Simulation summary

Q: What does r2SCAN give for In6AgLa (Cmmm)?
A: The absorption of a small sphere in water (400 to 700 nm) is 12 μm²/μm³ and the absorption of a small sphere in water (700 to 1350 nm) is 2.4 μm²/μm³.

Task: estimate the r2SCAN result for Zn2Mg4Y (Cmmm).
Answer: absorption of a small sphere in water (400 to 700 nm) 11 μm²/μm³ and absorption of a small sphere in water (700 to 1350 nm) 4.0 μm²/μm³

Task: estimate the r2SCAN result for CrB-type PtTh.
Answer: absorption of a small sphere in water (400 to 700 nm) 20 μm²/μm³ and absorption of a small sphere in water (700 to 1350 nm) 5.9 μm²/μm³

Task: estimate the r2SCAN result for GaCo4S8 (F-43m).
Answer: absorption of a small sphere in water (400 to 700 nm) 15 μm²/μm³ and absorption of a small sphere in water (700 to 1350 nm) 3.1 μm²/μm³

Q: What does r2SCAN give for InAu3Ag4 (Immm)?
A: The absorption of a small sphere in water (400 to 700 nm) is 29 μm²/μm³ and the absorption of a small sphere in water (700 to 1350 nm) is 1.2 μm²/μm³.

Task: estimate the r2SCAN result for PdIrZrMg (F-43m).
Answer: absorption of a small sphere in water (400 to 700 nm) 18 μm²/μm³ and absorption of a small sphere in water (700 to 1350 nm) 5.9 μm²/μm³

Q: What does r2SCAN give for SnZn2Rh5 (I4/mmm)?
A: The absorption of a small sphere in water (400 to 700 nm) is 12 μm²/μm³ and the absorption of a small sphere in water (700 to 1350 nm) is 3.1 μm²/μm³.

Task: estimate the r2SCAN+U result for LaCu3Ni4O12 (Im-3).
Answer: absorption of a small sphere in water (400 to 700 nm) 20 μm²/μm³ and absorption of a small sphere in water (700 to 1350 nm) 12 μm²/μm³

Task: estimate the r2SCAN result for Ag5La4Ba (P4/mmm).
Answer: absorption of a small sphere in water (400 to 700 nm) 28 μm²/μm³ and absorption of a small sphere in water (700 to 1350 nm) 9.1 μm²/μm³

Task: estimate the r2SCAN result for Zn4TaZr (F-43m).
Answer: absorption of a small sphere in water (400 to 700 nm) 16 μm²/μm³ and absorption of a small sphere in water (700 to 1350 nm) 4.7 μm²/μm³

Q: What does r2SCAN give for Ni5AlSi (P4/mmm)?
A: The absorption of a small sphere in water (400 to 700 nm) is 20 μm²/μm³ and the absorption of a small sphere in water (700 to 1350 nm) is 3.1 μm²/μm³.

Task: estimate the r2SCAN result for NbPd2 (Immm).
Answer: absorption of a small sphere in water (400 to 700 nm) 11 μm²/μm³ and absorption of a small sphere in water (700 to 1350 nm) 4.5 μm²/μm³

Q: What does r2SCAN give for CuPdCa2Sb2 (P-6m2)?
A: The absorption of a small sphere in water (400 to 700 nm) is 17 μm²/μm³ and the absorption of a small sphere in water (700 to 1350 nm) is 9.0 μm²/μm³.

Task: estimate the r2SCAN result for In3CuSc3Si2 (P-62m).
Answer: absorption of a small sphere in water (400 to 700 nm) 12 μm²/μm³ and absorption of a small sphere in water (700 to 1350 nm) 4.0 μm²/μm³

Q: What does r2SCAN give for Zr6C2O3N (C2/m)?
A: The absorption of a small sphere in water (400 to 700 nm) is 38 μm²/μm³ and the absorption of a small sphere in water (700 to 1350 nm) is 2.7 μm²/μm³.

Task: estimate the r2SCAN result for Sc4SbS3 (P63/mmc).
Answer: absorption of a small sphere in water (400 to 700 nm) 34 μm²/μm³ and absorption of a small sphere in water (700 to 1350 nm) 8.0 μm²/μm³

Task: estimate the r2SCAN result for NiSc2 (Pnma).
Answer: absorption of a small sphere in water (400 to 700 nm) 15 μm²/μm³ and absorption of a small sphere in water (700 to 1350 nm) 6.2 μm²/μm³

Task: estimate the r2SCAN result for Sc3Mg2Pd4 (P-3m1).
Answer: absorption of a small sphere in water (400 to 700 nm) 26 μm²/μm³ and absorption of a small sphere in water (700 to 1350 nm) 5.6 μm²/μm³

Q: What does r2SCAN give for Ta4NbIr5 (P4/mmm)?
A: The absorption of a small sphere in water (400 to 700 nm) is 8.1 μm²/μm³ and the absorption of a small sphere in water (700 to 1350 nm) is 8.4 μm²/μm³.

Q: What does r2SCAN give for Ru5Zr2HfB2 (P4/mbm)?
A: The absorption of a small sphere in water (400 to 700 nm) is 7.4 μm²/μm³ and the absorption of a small sphere in water (700 to 1350 nm) is 5.2 μm²/μm³.

Q: What does r2SCAN give for AgIrY3 (Fmmm)?
A: The absorption of a small sphere in water (400 to 700 nm) is 22 μm²/μm³ and the absorption of a small sphere in water (700 to 1350 nm) is 5.7 μm²/μm³.

Task: estimate the r2SCAN result for RuDySi (Pnma).
Answer: absorption of a small sphere in water (400 to 700 nm) 13 μm²/μm³ and absorption of a small sphere in water (700 to 1350 nm) 5.5 μm²/μm³

Q: What does r2SCAN give for Sn6PdSr2 (P-3m1)?
A: The absorption of a small sphere in water (400 to 700 nm) is 14 μm²/μm³ and the absorption of a small sphere in water (700 to 1350 nm) is 4.7 μm²/μm³.

Task: estimate the r2SCAN result for Ni3Mn (Pmmm).
Answer: absorption of a small sphere in water (400 to 700 nm) 14 μm²/μm³ and absorption of a small sphere in water (700 to 1350 nm) 4.7 μm²/μm³